Relaxed structures from a DFT study of Si on As's site next to a vacancy of B in BAs (F-43m)

They can include metastable forms and reference structures, such as a clean host or a free molecule. Learned potentials proposed many of the starting structures, and made any amorphous part.

A periodic cell (As127B127Si, net moment 2 μB), relaxed in HSE06:
255
Lattice="-9.5425 9.5425 9.5425 9.5425 -9.5425 9.5425 9.5425 9.5425 -9.5425" pbc="T T T"
As 8.351 8.348 -8.348
B 9.543 7.155 -7.156
B 7.156 9.542 -7.157
As 8.35 5.967 -5.959
As 5.965 8.35 -5.962
B 4.768 4.77 -4.768
B 9.538 4.775 -4.772
B 7.158 7.16 -4.768
B 11.927 7.156 -4.772
B 4.771 9.543 -4.771
As 3.576 3.578 -3.576
As 8.348 3.58 -3.58
As 5.964 5.964 -3.579
As 10.737 5.966 -3.577
As 3.578 8.35 -3.578
As 8.349 8.351 -3.576
As 5.965 10.735 -3.579
As 3.58 13.121 -3.58
B 4.768 2.387 -2.383
B 9.54 2.387 -2.388
B 2.383 4.771 -2.384
B 7.156 4.772 -2.385
B 11.926 4.771 -2.387
B 4.77 7.157 -2.385
B 9.541 7.159 -2.383
B 2.384 9.543 -2.385
B 7.156 9.544 -2.384
B 4.773 11.929 -2.388
B 2.388 14.312 -2.389
As 3.577 1.192 -1.191
As 8.35 1.194 -1.194
As 1.191 3.578 -1.192
As 5.963 3.579 -1.192
As 10.734 3.578 -1.194
As 15.504 3.579 -1.195
As 3.577 5.964 -1.192
As 8.349 5.965 -1.192
As 1.194 8.348 -1.194
As 5.963 8.35 -1.192
As 3.58 10.733 -1.195
As 1.197 13.121 -1.196
B -0.001 -0.001 0
B 4.772 0.002 0
B 9.542 0 -0.001
B 2.384 2.386 0.001
B 7.157 2.386 0
B 11.927 2.385 -0.001
B 16.698 2.385 -0.001
B -0.001 4.772 0
B 4.77 4.772 0.001
B 9.541 4.771 0
B 14.312 4.77 -0.001
B 2.383 7.159 0.001
B 7.156 7.158 0.001
B 11.926 7.155 0
B 4.769 9.544 0.001
B 2.385 11.932 -0.003
B 0.024 14.287 0.027
As 3.58 -1.191 1.193
As 8.35 -1.192 1.192
As 1.192 1.192 1.193
As 5.964 1.194 1.193
As 10.736 1.192 1.192
As 15.506 1.192 1.192
As -1.194 3.579 1.192
As 3.577 3.579 1.194
As 8.349 3.579 1.192
As 13.12 3.578 1.192
As 1.191 5.965 1.193
As 5.961 5.966 1.193
As 10.734 5.963 1.193
As 3.571 8.356 1.19
As 8.349 8.35 1.193
As 5.962 10.736 1.193
As 1.174 10.754 1.179
As 3.576 13.122 1.192
As 1.197 15.509 1.193
B 4.773 -2.383 2.384
B 9.542 -2.386 2.385
B 14.317 -2.39 2.391
B 2.386 0 2.386
B 7.157 0.001 2.385
B 11.93 -0.002 2.386
B 0 2.386 2.386
B 4.771 2.386 2.386
B 9.542 2.385 2.385
B 14.313 2.385 2.385
B -2.386 4.772 2.385
B 2.385 4.772 2.386
B 7.155 4.772 2.386
B 11.927 4.77 2.385
B -0.002 7.16 2.384
B 4.767 7.16 2.386
B 9.541 7.157 2.386
B 7.155 9.543 2.386
B 2.367 9.561 2.38
B 4.768 11.93 2.384
B -2.359 14.287 2.411
B 2.385 14.317 2.382
As 3.58 -3.577 3.581
As 13.12 -3.58 3.581
As 1.192 -1.193 3.578
As 5.965 -1.192 3.579
As 10.735 -1.193 3.578
As -1.193 1.192 3.578
As 3.578 1.193 3.579
As 8.35 1.193 3.579
As 13.121 1.193 3.578
As -3.578 3.578 3.577
As 1.193 3.579 3.58
As 5.963 3.579 3.579
As 10.735 3.578 3.579
As -1.193 5.965 3.577
As 3.577 5.967 3.579
As 8.349 5.964 3.579
As 13.12 5.963 3.579
As -3.581 8.348 3.581
As 1.187 8.358 3.573
As 5.961 8.351 3.579
As 3.57 10.74 3.573
As 8.348 10.734 3.58
As -1.207 10.753 3.56
As -3.582 13.12 3.584
As 1.174 13.134 3.56
As 5.962 13.12 3.577
B 7.156 -2.387 4.77
B 11.927 -2.385 4.771
B 0 0 4.772
B 4.771 0 4.771
B 9.542 -0.001 4.771
B -2.385 2.386 4.77
B 2.387 2.385 4.773
B 7.156 2.386 4.772
B 11.928 2.385 4.771
B -4.77 4.771 4.77
B 0 4.772 4.771
B 4.771 4.772 4.773
B 9.541 4.771 4.772
B -2.386 7.159 4.769
B 2.382 7.162 4.768
B 7.156 7.156 4.773
B -4.771 9.543 4.771
B 4.766 9.546 4.768
B 9.542 9.54 4.773
B -0.006 9.561 4.753
B -2.39 11.932 4.771
B 2.367 11.934 4.753
B 7.155 11.928 4.771
B 4.769 14.313 4.769
As 8.349 -5.965 5.964
As 5.963 -3.579 5.964
As 10.735 -3.58 5.963
As 3.578 -1.193 5.964
As 8.349 -1.195 5.962
As 1.192 1.193 5.964
As 5.965 1.191 5.964
As 10.735 1.193 5.964
As -1.193 3.579 5.964
As 3.582 3.58 5.968
As 8.351 3.577 5.966
As -3.579 5.964 5.964
As 1.193 5.967 5.963
As 5.965 5.963 5.967
As 10.737 5.963 5.964
As -5.965 8.35 5.964
As 8.348 8.346 5.968
As -1.196 8.356 5.958
As 3.576 8.352 5.962
As -3.581 10.733 5.966
As 1.187 10.74 5.956
As 5.961 10.735 5.963
As 3.571 13.124 5.957
B 9.541 -7.157 7.157
B 7.156 -4.772 7.156
B 4.77 -2.386 7.156
B 9.541 -2.388 7.155
B 2.385 0 7.157
B 7.158 -0.003 7.154
B 0 2.386 7.157
B 4.775 2.38 7.161
B 9.543 2.384 7.159
B -2.385 4.772 7.156
B 2.387 4.772 7.157
B 7.16 4.767 7.162
B -4.771 7.157 7.156
B 0 7.16 7.153
B 4.771 7.157 7.157
B 9.547 7.153 7.161
B -7.157 9.543 7.157
B -2.386 9.544 7.155
B 2.382 9.546 7.152
B 7.156 9.541 7.157
B 4.767 11.927 7.153
As 8.349 -8.35 8.35
As 3.577 -3.579 8.349
As 8.349 -3.579 8.349
As 5.964 -1.193 8.35
As 8.349 1.188 8.347
As -3.579 3.579 8.349
As 1.193 3.579 8.35
As -5.965 5.964 8.35
As -1.194 5.966 8.348
As -3.579 8.35 8.349
As 1.193 8.351 8.347
As 3.577 10.735 8.347
As 1.193 -1.192 8.351
As -1.193 1.194 8.351
As 3.578 1.191 8.351
As 5.973 3.575 8.36
As 3.581 5.963 8.351
As 8.352 5.954 8.36
As -8.348 8.35 8.351
As 5.965 8.347 8.351
B 7.156 -2.386 9.542
B -0.001 0.001 9.544
B 4.768 -0.003 9.544
B 9.538 0 9.539
B -2.386 2.386 9.543
B 2.386 2.386 9.543
B -4.771 4.772 9.542
B 0 4.772 9.542
B 4.776 4.767 9.546
B -7.154 7.16 9.544
B -2.385 7.158 9.542
B 2.387 7.156 9.542
B 7.16 7.151 9.546
B 4.771 9.541 9.542
B 7.183 2.361 9.569
Si 8.236 3.692 10.622
As 5.963 -3.579 10.735
As 3.576 -1.195 10.736
As 8.348 -1.191 10.734
As 1.193 1.193 10.736
As 5.961 1.188 10.736
As -1.194 3.579 10.735
As 3.579 3.577 10.737
As -3.579 5.965 10.735
As 1.193 5.964 10.735
As 5.973 5.954 10.738
As 3.582 8.346 10.734
B 4.768 -2.388 11.927
B 2.385 -0.001 11.929
B 7.153 0 11.924
B -0.001 2.385 11.929
B 4.772 2.384 11.929
B -2.386 4.771 11.928
B 2.386 4.771 11.928
As 1.192 -1.193 13.121
As 3.578 1.193 13.121
As 1.193 3.578 13.121
As -1.193 5.963 13.12
B 2.385 -2.385 14.313
B 2.385 2.385 14.314
B -0.001 4.77 14.313
As 1.192 1.193 15.507

A periodic cell (As127B127Si, charge -1, net moment 1 μB), relaxed in HSE06:
255
Lattice="-9.5425 9.5425 9.5425 9.5425 -9.5425 9.5425 9.5425 9.5425 -9.5425" pbc="T T T"
B 7.159 9.54 -7.158
As 5.965 8.346 -5.966
As 10.73 8.342 -5.966
B 11.918 7.142 -4.775
B 7.157 7.153 -4.775
B 9.543 9.539 -4.771
As 3.582 3.577 -3.577
As 8.332 3.573 -3.565
As 10.723 5.943 -3.589
As 5.966 5.961 -3.577
As 8.348 8.346 -3.58
As 5.97 10.735 -3.587
B 4.76 2.38 -2.371
B 9.539 2.383 -2.38
B 2.386 4.772 -2.387
B 7.152 4.769 -2.374
B 11.922 4.766 -2.389
B 9.539 7.15 -2.388
B 4.771 7.156 -2.387
B 7.157 9.541 -2.388
B 4.78 11.927 -2.4
As 3.57 1.193 -1.184
As 8.347 1.191 -1.188
As 13.12 1.19 -1.188
As 1.191 3.581 -1.192
As 5.956 3.578 -1.186
As 10.732 3.576 -1.19
As 15.502 3.581 -1.196
As 3.575 5.968 -1.192
As 8.346 5.964 -1.188
As 13.119 5.963 -1.195
As 10.737 8.346 -1.196
As 1.193 8.363 -1.191
As 5.962 8.351 -1.193
As 3.587 10.737 -1.213
As 3.577 15.506 -1.196
B 4.766 -0.003 0.005
B 9.541 -0.002 0.004
B 14.316 -0.001 0.002
B 2.379 2.385 0.005
B 7.154 2.385 0.004
B 11.929 2.387 0.003
B -0.001 4.777 0
B 4.766 4.773 0.004
B 9.543 4.773 0.003
B 2.381 7.164 -0.001
B 7.155 7.16 0.002
B 4.765 9.546 -0.004
B 0.014 9.572 0.009
B 2.401 11.925 -0.032
B 7.155 11.927 -0.001
B 4.769 14.309 -0.003
B 2.38 16.699 -0.003
As 8.347 -1.196 1.195
As 1.188 1.192 1.195
As 5.96 1.191 1.195
As 10.735 1.192 1.194
As 15.508 1.192 1.193
As 3.573 3.58 1.196
As 8.348 3.58 1.194
As 13.123 3.582 1.193
As 1.189 5.973 1.195
As 5.958 5.968 1.193
As 10.738 5.968 1.193
As -1.18 8.384 1.208
As 3.563 8.364 1.192
As 8.348 8.352 1.193
As 5.958 10.736 1.192
As 1.189 10.815 1.184
As -1.109 13.117 1.185
As 3.571 13.115 1.179
As 1.186 15.501 1.178
As -1.193 17.887 1.191
B 2.381 -0.004 2.387
B 7.149 -0.007 2.386
B 11.93 -0.002 2.385
B -0.002 2.386 2.385
B 4.767 2.386 2.387
B 9.541 2.385 2.386
B 14.316 2.387 2.385
B -2.383 4.777 2.385
B 2.381 4.776 2.386
B 7.154 4.774 2.385
B 11.932 4.776 2.386
B 0.001 7.17 2.389
B 4.764 7.164 2.383
B 9.543 7.16 2.385
B 7.154 9.545 2.384
B -2.331 9.598 2.427
B 2.362 9.569 2.379
B 4.76 11.927 2.383
B -2.359 14.292 2.378
B 2.325 14.254 2.361
B -0.002 16.69 2.383
As 5.952 -1.204 3.578
As 10.736 -1.196 3.577
As -1.191 1.191 3.577
As 3.575 1.191 3.579
As 8.345 1.189 3.578
As 13.122 1.193 3.576
As -3.575 3.582 3.576
As 1.191 3.581 3.579
As 5.961 3.58 3.577
As 10.736 3.58 3.576
As -1.192 5.973 3.579
As 3.572 5.971 3.578
As 8.349 5.966 3.576
As -3.552 8.377 3.582
As 1.178 8.372 3.586
As 5.96 8.352 3.576
As 3.567 10.733 3.577
As -1.093 10.833 3.618
As -3.555 13.107 3.585
As 5.955 13.117 3.576
As -1.196 15.496 3.577
As 3.545 15.475 3.57
Si 1.234 13.163 3.666
B 9.542 -4.772 4.771
B 7.151 -2.39 4.771
B 11.931 -2.389 4.768
B 4.766 -0.004 4.771
B 9.542 -0.002 4.769
B 14.316 -0.001 4.767
B -2.381 2.386 4.766
B 2.384 2.386 4.771
B 7.154 2.386 4.769
B 11.929 2.386 4.767
B -4.768 4.774 4.768
B -0.001 4.775 4.771
B 4.767 4.775 4.768
B 9.542 4.773 4.767
B -2.384 7.162 4.778
B 2.378 7.167 4.768
B 7.155 7.16 4.767
B -4.767 9.545 4.778
B -0.028 9.535 4.806
B 4.767 9.543 4.767
B -2.393 11.901 4.805
B 2.345 11.898 4.751
B 7.153 11.93 4.771
B -4.761 14.307 4.768
B -0.031 14.275 4.752
B 4.755 14.304 4.768
As 8.347 -5.962 5.965
As 5.955 -3.582 5.961
As 10.736 -3.577 5.964
As 3.574 -1.201 5.961
As 8.347 -1.194 5.963
As 13.122 -1.194 5.96
As 1.194 1.191 5.965
As 5.962 1.191 5.963
As 10.735 1.193 5.959
As -1.191 3.58 5.963
As 3.579 3.58 5.964
As 8.349 3.579 5.959
As 13.125 3.58 5.956
As -3.577 5.966 5.963
As 1.19 5.968 5.966
As 5.962 5.966 5.96
As 10.736 5.969 5.956
As -1.193 8.34 5.984
As -5.962 8.352 5.963
As 3.574 8.352 5.965
As 8.348 8.357 5.955
As -3.588 10.736 5.983
As 1.186 10.718 5.978
As 5.959 10.735 5.962
As 3.556 13.11 5.953
B 11.931 4.775 7.144
B 9.54 7.168 7.142
B 9.541 -7.155 7.156
B 7.154 -4.767 7.158
B 4.771 -2.385 7.159
B 9.544 -2.381 7.156
B 2.389 -0.002 7.158
B 7.16 0.004 7.156
B 11.93 0.001 7.15
B 0.001 2.385 7.157
B 4.775 2.388 7.157
B 9.545 2.389 7.151
B -2.385 4.77 7.157
B 2.385 4.773 7.156
B 7.157 4.775 7.15
B -0.006 7.146 7.172
B -4.773 7.156 7.158
B 4.77 7.158 7.155
B -7.159 9.544 7.157
B -2.391 9.537 7.167
B 2.383 9.539 7.169
B 7.155 9.544 7.155
B 4.763 11.925 7.154
As 8.348 -8.349 8.349
As -1.193 1.192 8.349
As 8.354 1.199 8.349
As -3.579 3.577 8.345
As 10.742 3.587 8.334
As 8.351 5.975 8.329
As 5.964 8.348 8.349
As 8.349 -3.569 8.353
As 5.969 -1.187 8.353
As 3.587 1.193 8.353
As 1.194 3.578 8.351
As 5.977 3.579 8.352
As -1.194 5.956 8.359
As 3.581 5.962 8.351
As -3.582 8.347 8.356
As 1.192 8.343 8.357
B 7.155 -7.155 9.54
B 4.774 -4.765 9.543
B 2.391 -2.382 9.543
B 0.001 -0.001 9.54
B 2.39 2.386 9.543
B -0.001 4.765 9.548
B 4.778 4.768 9.541
B 9.537 4.789 9.509
B -2.389 7.152 9.547
B 2.387 7.152 9.546
B 7.159 7.152 9.538
B 9.54 9.541 9.541
B 7.168 -2.367 9.553
B 4.79 0.012 9.553
B 7.187 2.402 9.552
As 8.349 -5.96 10.734
As 5.97 -3.567 10.737
As 3.59 -1.186 10.737
As 1.196 1.193 10.734
As -1.195 3.575 10.738
As 3.587 3.576 10.737
As 5.978 5.95 10.734
As -3.584 5.958 10.735
As 1.194 5.959 10.738
As -5.971 8.345 10.735
As 3.582 8.345 10.736
As 5.998 1.207 10.75
B 4.785 -2.371 11.935
B 2.391 0.004 11.928
B 0 2.385 11.928
B 4.784 2.388 11.931
B -2.39 4.768 11.93
B 2.39 4.768 11.928
B -4.789 7.14 11.926
B -0.001 7.154 11.929
B 4.777 7.15 11.925
As 3.586 -3.57 13.119
As 1.195 -1.188 13.118
As -1.195 1.196 13.119
As 3.587 1.195 13.122
As 1.195 3.577 13.121
As -1.196 5.961 13.121
As 3.585 5.959 13.121
B 2.387 -2.381 14.31
B 0 0.006 14.309
B 2.389 2.386 14.313
As 1.193 1.195 15.505
As 1.19 -1.192 17.887

A periodic cell (As127B127Si, charge -2), relaxed in HSE06:
255
Lattice="-9.5425 9.5425 9.5425 9.5425 -9.5425 9.5425 9.5425 9.5425 -9.5425" pbc="T T T"
As 8.347 8.348 -8.348
B 9.541 7.156 -7.154
As 8.347 5.964 -5.961
As 8.346 10.732 -5.96
B 9.543 4.773 -4.769
B 7.153 7.157 -4.765
B 4.771 9.539 -4.765
As 8.347 3.581 -3.578
As 13.122 3.578 -3.578
As 5.951 5.959 -3.583
As 10.735 5.969 -3.574
As 8.349 8.355 -3.567
As 5.968 10.735 -3.567
As 3.582 13.121 -3.574
B 9.541 2.388 -2.386
B 14.301 2.378 -2.373
B 7.153 4.777 -2.385
B 11.929 4.77 -2.386
B 4.773 7.159 -2.383
B 9.55 7.167 -2.376
B 2.391 9.539 -2.385
B 7.172 9.558 -2.363
B 4.78 11.936 -2.376
As 8.347 1.194 -1.194
As 13.112 1.193 -1.185
As 5.953 3.58 -1.203
As 10.733 3.581 -1.191
As 15.501 3.575 -1.191
As 3.573 5.959 -1.205
As 8.349 5.976 -1.188
As 5.972 8.358 -1.184
As 3.589 10.735 -1.188
As 1.195 13.119 -1.191
As 1.189 17.887 -1.191
B 4.767 0.004 -0.002
B 9.539 0 0
B 14.31 -0.002 0.004
B 19.082 0 0
B 2.384 2.388 -0.003
B 7.151 2.388 -0.006
B 11.921 2.385 0.006
B 16.698 2.383 0
B 0.002 4.77 -0.003
B 4.771 4.777 -0.003
B 9.542 4.776 0.001
B 14.313 4.768 0.002
B 2.391 7.157 -0.003
B 7.172 7.179 0.016
B 4.793 9.558 0.016
B 2.39 11.928 0.001
B -0.001 14.308 0.006
B 2.382 16.699 0.002
As 3.569 -1.185 1.193
As 1.189 1.195 1.192
As 5.962 1.194 1.191
As 10.732 1.192 1.196
As 15.505 1.191 1.194
As -1.191 3.575 1.192
As 3.578 3.581 1.191
As 8.346 3.582 1.19
As 13.118 3.579 1.196
As 1.195 5.964 1.191
As 5.968 5.976 1.193
As 10.734 5.971 1.195
As -1.192 8.348 1.191
As 3.589 8.355 1.193
As 8.37 8.39 1.214
As 1.196 10.732 1.19
As 6.003 10.756 1.214
As -1.194 13.118 1.196
As 3.585 13.12 1.195
As 1.193 15.504 1.196
B 4.758 -2.373 2.379
B 2.379 0.006 2.385
B 7.156 0 2.383
B 11.926 -0.003 2.389
B 16.693 -0.006 2.388
B -0.002 2.384 2.387
B 4.77 2.388 2.385
B 9.54 2.386 2.384
B 14.313 2.384 2.388
B -2.38 4.765 2.385
B 2.387 4.773 2.387
B 7.157 4.776 2.386
B 11.926 4.773 2.386
B 0.002 7.156 2.385
B 4.78 7.166 2.394
B 9.547 7.168 2.391
B 2.39 9.543 2.386
B 7.205 9.592 2.431
B 0 11.926 2.384
B 4.782 11.933 2.391
B -2.389 14.312 2.389
B 2.387 14.313 2.386
As 3.58 -3.578 3.578
As 1.191 -1.191 3.581
As 5.958 -1.191 3.576
As 10.73 -1.201 3.574
As 15.496 -1.203 3.581
As 3.576 1.195 3.579
As 8.352 1.192 3.575
As 13.121 1.19 3.582
As -3.578 3.577 3.581
As 1.192 3.578 3.58
As 5.965 3.581 3.577
As 10.735 3.58 3.579
As -1.191 5.962 3.579
As 3.582 5.968 3.578
As 8.351 5.971 3.578
As -3.577 8.344 3.576
As 1.195 8.351 3.577
As 5.985 8.372 3.58
As -1.194 10.738 3.575
As 3.585 10.737 3.578
As 1.194 13.121 3.579
B 2.386 -2.387 4.771
B 7.154 -2.383 4.766
B 11.918 -2.406 4.761
B -0.001 0.001 4.776
B 4.771 0.001 4.769
B 9.545 -0.003 4.77
B -2.386 2.385 4.776
B 2.384 2.385 4.774
B 7.162 2.385 4.765
B 11.929 2.386 4.773
B -0.001 4.77 4.774
B 4.77 4.77 4.773
B 9.542 4.773 4.77
B -2.385 7.157 4.769
B 2.384 7.156 4.773
B 7.156 7.158 4.777
B -0.001 9.548 4.765
B 4.772 9.542 4.777
B 9.513 9.528 4.795
B -2.389 11.931 4.77
B 2.387 11.928 4.77
B 7.142 11.899 4.795
As 10.714 -3.617 5.926
As 5.965 -3.581 5.962
As 3.577 -1.193 5.964
As 8.348 -1.196 5.96
As 13.116 -1.205 5.96
As 1.192 1.195 5.972
As 5.971 1.193 5.955
As 10.738 1.19 5.965
As -1.192 3.578 5.972
As 3.579 3.578 5.966
As 8.352 3.579 5.962
As -3.579 5.964 5.964
As 1.192 5.965 5.966
As 5.964 5.964 5.964
As 10.734 5.966 5.965
As 3.578 8.35 5.964
As 8.351 8.337 5.977
As -1.193 8.358 5.955
As -3.582 10.734 5.96
As 1.193 10.738 5.962
As 5.951 10.737 5.977
B 11.918 -4.781 7.137
B 9.541 -2.403 7.14
B 4.784 2.379 7.144
B -0.008 7.17 7.144
B -4.789 11.927 7.14
B 7.154 -4.777 7.16
B 4.773 -2.388 7.154
B 2.391 0 7.158
B 7.16 -0.002 7.154
B 0.005 2.391 7.168
B 9.544 2.384 7.157
B -2.387 4.777 7.158
B 2.38 4.766 7.162
B 7.158 4.768 7.157
B 11.927 4.772 7.156
B 9.535 7.144 7.17
B -4.775 7.159 7.154
B 4.768 7.154 7.159
B -2.388 9.547 7.154
B 2.382 9.544 7.157
B 7.151 9.537 7.16
As 10.73 -5.969 8.342
As 8.348 -3.583 8.347
As 5.966 -1.195 8.348
As 10.737 -1.203 8.339
As 3.591 1.195 8.337
As 8.35 1.191 8.349
As 5.965 3.575 8.345
As -1.191 5.977 8.337
As -3.581 8.352 8.348
As 1.189 8.351 8.345
As -5.969 10.734 8.347
As 8.347 10.733 8.346
As 3.577 -3.579 8.35
As 1.194 -1.171 8.372
As -1.173 1.213 8.39
As -3.557 3.58 8.372
As 1.192 3.578 8.368
As -5.965 5.964 8.35
As 3.576 5.962 8.351
As 8.349 5.955 8.358
As 5.961 8.348 8.353
B 2.391 -2.385 9.542
B 7.16 -2.389 9.54
B 4.774 -0.006 9.537
B 9.545 -0.006 9.537
B 2.408 2.357 9.528
B 7.156 2.383 9.542
B -4.771 4.777 9.542
B -0.03 4.794 9.528
B 4.774 4.766 9.541
B -2.392 7.16 9.537
B 2.38 7.16 9.541
B 7.154 7.153 9.547
B 0.045 0.049 9.592
B -2.337 2.431 9.592
As 5.971 -3.587 10.736
As 3.591 -1.206 10.738
As 5.96 1.19 10.733
As 3.574 3.57 10.716
As -3.592 5.977 10.737
As 1.184 5.96 10.716
As 5.96 5.96 10.734
As -1.196 8.346 10.733
As 3.574 8.346 10.734
As 1.226 1.283 10.826
As -1.103 3.612 10.826
B 4.784 -2.398 11.921
B 2.408 -0.015 11.899
B 7.156 -0.001 11.926
B 4.763 2.382 11.924
B 2.324 4.71 11.893
B -2.401 4.794 11.899
B -0.005 7.149 11.924
B 4.754 7.14 11.928
As 3.579 -3.576 13.121
As 1.192 -1.175 13.121
As 3.574 1.173 13.113
As -3.561 3.578 13.121
Si 1.17 3.556 13.098
As 5.955 3.574 13.116
As 3.54 5.926 13.101
As -1.213 5.96 13.112
As -1.103 1.283 13.154
B 4.77 -4.77 14.313
B 2.38 -2.38 14.309
B 4.774 -0.002 14.309
B 2.323 2.35 14.252
B -0.036 4.709 14.252
B -4.767 4.766 14.309
B 4.751 4.761 14.304
As 3.576 -1.192 15.505
As 1.183 1.173 15.503
As -1.213 3.57 15.503
As 3.539 3.558 15.468
B 2.38 -0.002 16.703
B -0.005 2.382 16.692
